1. a single Zr adatom at a close-packed step of Nb(110): transition-state theory on r2SCAN+rVV10 with PBEsol's prefactor (remark: this method missed its lab check on barriers; the slab's magnetism may be an artefact) rate per path of descending the step by a hop (25 °C) 1.6e-10 s⁻¹, rate per path of descending the step by a hop (100 °C) 4.5e-06 s⁻¹, rate per path of descending the step by a hop (250 °C) 0.52 s⁻¹, rate per path of descending the step by a hop (400 °C) 340 s⁻¹
2. reaction Ir(Me-amd)(CO)2* → Ir(Me-amd)(CO)* + CO* on Ir(111) precovered with 11.2 Al per nm², 1.61 nm² cell, Me-amd: N,N'-dimethylacetamidinate: harmonic transition-state theory on optB88-vdW//rev-vdW-DF2 (remark: the same calculation in rev-vdW-DF2 missed its lab check on clean surfaces' barriers; the barrier may be far too high, as the path may not begin at the reactant's lowest pose; the surface itself rearranges; the search may have missed a lower arrangement of the layer; may be too fast, as any rise to the separated fragments isn't counted) log10 of the reaction probability per collision from the gas (300 °C) 0.0
3. one incorporated water molecule, molecular or as an OH pair, in amorphous Ga-Zn-O with atomic ratio Ga:Zn = 5:1, charge 0, as a whole molecule, with O bonded to Ga at 2.05 Å: DFT-r2SCAN (remark: a learned potential made the glass) highest harmonic wavenumber of the defect's atoms, with the host held 3428 cm-1, Bader charge of that O -1.28 e
4. interstitial Si near the interface of SiO2 on Si(001) (model 3), 2.3 Å into the amorphous SiO2 from interface 1, bonded to 2 O + 2 Si at charge +2, bonded to 3 Si at charge -2, Fermi level at the VBM of Si, against Si: HISS (remark: one site in one model; includes a wider rearrangement of the stack; the defect moves or rebonds away from this site; not converged with the cell's size; not checked against measurements) formation energy (charge 0) 0.10 eV
5. P diffusion toward the bulk at the Mo(111) surface, 1.9 P/nm², surface → subsurface (2.15–4.3 Å), most stable sites: rev-vdW-DF2 (remark: not checked against measurements; run without spin, though it may be magnetic; the saddle leads to a state with a displaced host atom) overall barrier (without zero-point energy) 5.77 eV, zero-point correction to the barrier 0.02 eV, rate prefactor (300 °C) 1e+12 s⁻¹
6. reaction Ru(cymene)(tmm)* → Ru(cyclo[C(C(CH3)2)CHCHC(CH3)CHCH])(tmm)* + H* on Ru(0001) precovered with 3.8 NH per nm², 1.59 nm² cell, cymene: p-cymene, tmm: trimethylenemethane: harmonic transition-state theory on optB88-vdW//rev-vdW-DF2 (remark: the same calculation in rev-vdW-DF2 missed its lab check on clean surfaces' barriers; any barrier to entering the layer is left out; may be too fast, as any rise to the separated fragments isn't counted) log10 of the reaction probability per collision from the gas (300 °C, if the layer doesn't block it) -0.4
7. vitreous InGaZnO4, reaction Ga-O + H2O → Ga-OH + H-O of one molecule with one Ga-O bond, at one 1.87 Å bond picked as typical, with the attacked Ga bonded to 5 O, and the leaving O to 1 Ga, 2 Zn and 1 In at angles of 103°, 106° and 131° to the bond, in the product: r2SCAN+rVV10 (remark: a learned potential made the glass; other bonds change too; the attacked bond doesn't fully break) distance from the attacked Ga to the leaving O 1.93 Å, distance from the attacked Ga to the molecule's O 1.98 Å, distance from the molecule's O to the transferred H 3.28 Å, distance from the leaving O to the transferred H 1.04 Å
8. amorphous mixed oxide of indium, gallium and zinc in the atomic proportions 5:1:6, Zn atom (bonded to 5 O; 2.81 Å from the defect) at an O vacancy with one H 2.7 Å away (charge -1; as H on metal; the missing O was bonded to 1 In and 3 Zn; the metals nearest to the vacant site are Zn at 1.6 Å, Zn at 1.8 Å, In at 2.0 Å, Zn at 2.2 Å and Zn at 3.1 Å): DFT-r2SCAN (remark: such values missed their lab check; a learned potential made the glass; it may ionize in a larger cell; metals trap two of the electrons, and in HSE06 such forms are almost never as stable as charge +1) quadrupole coupling C_Q of ⁶⁷Zn 28.2 MHz, field-gradient asymmetry η 0.33
9. amorphous mixed oxide of indium, gallium and zinc in the atomic proportions 1:4:1, O atom (bonded to 2 Ga and 1 Zn; 2.65 Å from the defect) at an O vacancy (charge 0; the missing O was bonded to 2 Ga and 1 Zn; nearest metals Ga at 1.5 Å, Ga at 1.6 Å, Zn at 2.7 Å, Ga at 3.0 Å and Ga at 3.5 Å): LAK on r2SCAN geometries (remark: such values missed their lab check; a learned potential made the glass) quadrupole coupling C_Q of ¹⁷O 5.28 MHz
10. amorphous HfAl2O5, reaction Hf-O + NH3 → Hf-NH2 + H-O of one molecule with one Hf-O bond, at one 2.12 Å bond picked as typical, with the attacked Hf bonded to 6 O, and the leaving O to 2 Al and 1 Hf at angles of 117° and 132° to the bond: r2SCAN on r2SCAN+rVV10 geometries (remark: not checked against measurements; a learned potential made the glass; other bonds change too; the search is unsure in glasses with a metal) energy of the molecule beside the bond before it reacts (relative to the free gas and the empty glass) 0.68 eV
11. 4H-SiC(0001):OH, with a 1:1 ratio of OH to top-layer Si atoms, ordered monolayer of the silanetriol C6H3F5O3Si (O-H* + R-Si(OH)3 → O-Si(OH)2R* + H2O, R = pentafluorophenyl), coverage 4.07 molecules nm⁻², 2 per surface cell: rev-vdW-DF2 (remark: not checked against measurements; on the hexagonally stacked one of this polytype's two terraces; the silanes aren't cross-linked) reaction energy per molecule (from the uncoated surface and the gas, negative if favourable) 0.07 eV, reaction energy per area (from the uncoated surface and the gas, negative if favourable) 0.3 eV/nm²
12. atomic F adsorbed on Si-terminated NbSi2(10-12) precovered with 16.3 F per nm², A = 1.53 nm²: optB88-vdW//rev-vdW-DF2 (remark: the same calculation in rev-vdW-DF2 missed its lab check on clean surfaces; the surface itself rearranges; the layer rearranges into a higher form than its reference, and a lower one may exist; the layer has a lower arrangement that the search missed; may include a further rebuilding of the surface) adsorption energy (negative if bound) -4.95 eV, change in adsorption energy from the clean surface (positive if weaker) 0.18 eV
13. amorphous mixed oxide of indium, gallium and zinc in the atomic proportions 3:2:1, O atom (bonded to 3 In; 2.31 Å from the defect) at interstitial H (charge -1; as a hydroxyl; nearest metals Ga at 2.6 Å, In at 2.7 Å, In at 2.8 Å, In at 3.0 Å and In at 3.4 Å): LAK on r2SCAN geometries (remark: such values missed their lab check; a learned potential made the glass; it may ionize in a larger cell; metals trap two of the electrons, and in HSE06 such forms are almost never as stable as charge +1) quadrupole coupling C_Q of ¹⁷O 4.03 MHz
14. AlBrI2 on Al-terminated D0₂₃-ZrAl3(110): detailed balance with unit sticking on RPBE//rev-vdW-DF2 (remark: the same calculation in rev-vdW-DF2 missed its lab check on binding energies; some starts fell apart, so it may be short-lived) log10 of the desorption rate constant in s⁻¹ (200 °C) 1.6, log10 of the desorption rate constant in s⁻¹ (300 °C) 4.3, log10 of the desorption rate constant in s⁻¹ (400 °C) 6.2
15. adsorbed RhCl(CO)2 on Rh(100): rev-vdW-DF2 (remark: some starts fell apart, so it may be short-lived) shortest bond from adsorbate Rh to surface Rh 2.71 Å, shortest bond from adsorbate C to surface Rh 1.92 Å, shortest bond from adsorbate Cl to surface Rh 2.39 Å, longest Rh-C bond length within the adsorbate 2.08 Å, C-O bond length within the adsorbate 1.18 Å, Rh-Cl bond length within the adsorbate 2.41 Å
16. an In dangling bond (backed by two As and one O) near the interface of Al2O3 on In-terminated InAs(001), 0.7 Å into the InAs from interface 2, the lower cation-terminated (001) face of InAs against Al2O3, total charge +1, reaction: In-H + H on an anion → bare In + H2: DFT-HSE06 (remark: one path at one site in one model; not checked against measurements) forward barrier 0.74 eV, reverse barrier 0.09 eV, reaction energy (final less initial state) 0.65 eV